First-principles data

## InGaZnO₄ in a low-density amorphous state at 5.53 g/cm³, In atom (neighbours O at 2.09, 2.12, 2.22 and 2.32 Å; H at 2.13 Å; nearest metal Zn at 3.00 Å; 2.13 Å from the defect) with the most spin in its sphere at an O vacancy holding one H (charge 0; as H on metal; the missing O was bonded to 1 In and 2 Ga; nearest metals Ga at 1.7 Å, In at 2.3 Å, Ga at 2.5 Å, Ga at 3.5 Å and Zn at 3.6 Å)
HSE06 on r²SCAN geometries results
remark: not checked against measurements; a learned potential made the glass; it may ionize in a larger cell; this method's Ga and In couplings were 30 to 70% too small in two measured radicals; the isotropic part lacks core polarization; this form is never the stable one in HSE06
isotropic hyperfine constant A_iso of ¹¹⁵In: 3737 MHz
smallest-magnitude principal value of the ¹¹⁵In hyperfine tensor: 3665 MHz
middle eigenvalue of the In-115 hyperfine matrix (ordered by magnitude): 3668 MHz
¹¹⁵In HFCC (largest-magnitude principal component): 3879 MHz